First-principles data

Hf$_3$Si [Pm-3m], with the lattice vectors of Ti$_3$Si; HSEsol; calculated energy band gap 0.00 eV
Cu$_2$SiO$_4$ [I-42d], (001)-plane biaxial strain: +1.6%, cell clamped out of plane; PET-OMat-S (machine-learned potential); E(ε) − E(0) 5.765 meV atom⁻¹; avg. in-plane stress (+ = tension) 4.850 GPa
CuPbAsO$_4$ [P-1]; DFT (PBEsol); lowest Γ-point phonon frequency excluding acoustic modes (imaginary reported as negative) 49.49 1/cm; one-third of the trace of the high-frequency dielectric tensor 4.818; direction-averaged n(0) 2.195
NbCr$_2$C$_2$N [Amm2]; PET-OMat-S (machine-learned potential); formation energy from the elements -0.29 eV per atom